| formula | symmetry | theory | remark | ΔEf [eV atom⁻¹] | measured |
|---|---|---|---|---|---|
| Fe6PtCu | P4/mmm | PET-OMat-S (machine-learned potential) | - | 0.02 | - |
| GaSc2Al3N6 | Amm2 | DFT-r2SCAN | - | -1.40 | - |
| MnPtAlSn | F4̄3m, cubic | DFT-PBE | - | -0.02 | - |
| HfZr₂TiSi₄ | Pm, monoclinic | DFT-PBEsol | - | -0.93 | - |
| Fe₂Co₃Ni₃ | P4̄m2, tetragonal | DFT-PBEsol | - | -0.04 | - |
| HfZr₂SiO₈ | Amm2, orthorhombic | SevenNet-0 (machine-learned potential) | - | -3.03 | - |
| BaCuIrAs2 | I-4m2 | DFT-r2SCAN | - | -0.61 | - |
| CdZn₂In₂O₆ | R3m, rhombohedral | DFT-PBEsol | - | -1.42 | - |
| GaAl₄As₅ | Cm, monoclinic | DFT-r2SCAN | - | -0.60 | - |
| Fe₂CoPtNi₄ | Pmm2, orthorhombic | MACE-MPA-0 (machine-learned potential) | - | -0.11 | - |
| In₂TlAlSb₄ | P4̄m2, tetragonal | DFT-PBE | - | -0.06 | - |
| LiAgGa2 | Fm-3m | DFT-PBEsol | - | -0.19 | - |
| Cu₂C | Pnnm, orthorhombic | PBEsol+D3(BJ) | doubtful: it includes the strain energy of another functional's geometry | 0.92 | - |
| W4S3Se5 | P3m1 | PBE+D3(BJ) | - | -0.70 | - |
| Ag3PbP7 | P21/m | PBE+D3(BJ) | doubtful: it includes the strain energy of another functional's geometry | -0.01 | - |
| Ge2Sb2Te5 | Cm | DFT-PBEsol | - | -0.06 | Ge2Sb2Te5 (layered tetradymite-like, P-3m1): formation enthalpy = -96.16 kJ/mol (298 K, silver-saturated, extrapolated from 455-505 K, EMF of galvanic cells) |
| NbW | Cmmm, orthorhombic | MACE-MPA-0 (machine-learned potential) | - | -0.05 | - |
| Hf₃CN₂ | Immm, orthorhombic | rev-vdW-DF2 | doubtful: it includes the strain energy of another functional's geometry | -1.71 | - |
| Y₂Pt₂BiSb | R3m, rhombohedral | DFT-PBEsol | - | -1.15 | - |
| Cu3NiAl4 | R3 | r2SCAN+rVV10 | doubtful: it includes the strain energy of another functional's geometry | -0.30 | - |
| HfTiSiGeO8 | Imm2 | DFT-r2SCAN | doubtful: it includes the strain energy of another functional's geometry | -2.92 | - |
| cementite-type Cr₃C | - | WC | doubtful: it includes the strain energy of another functional's geometry | -0.15 | - |
| GdYPt₂Pb₂ | R3m, rhombohedral | PET-OMat-S (machine-learned potential) | - | -0.81 | - |
| NiCu₃ | I4/mmm, tetragonal | DFT-PBE | - | 0.02 | - |
| LiFeNO₄ | Pnma, orthorhombic | rev-vdW-DF2 | not the ground state; doubtful: it includes the strain energy of another functional's geometry | -0.85 | - |
| Li₂TaNbO₆ | Pmm2, orthorhombic | WC | doubtful: it includes the strain energy of another functional's geometry | -2.75 | - |
| Ta₃NbS₈ | Imm2, orthorhombic | PET-OMAD-S (machine-learned potential) | doubtful: it includes the strain energy of another functional's geometry | -1.13 | - |
| Pb3Zr2O7 | I4/mmm | DFT-PBEsol | - | -2.26 | - |
| ZrSi₅C₃Ge₃ | P3m1, trigonal | DFT-PBEsol | - | 0.04 | - |
| Ti₃Mo₃Al₂C₄ | P3̄m1, trigonal | DFT (LDA) | doubtful: it includes the strain energy of another functional's geometry | -0.59 | - |
| Ta₃Hf₄TiSi₈ | Pmm2, orthorhombic | DFT-PBE | - | -0.37 | - |
| In₂PN | P3m1, trigonal | DFT-r2SCAN | - | -0.06 | - |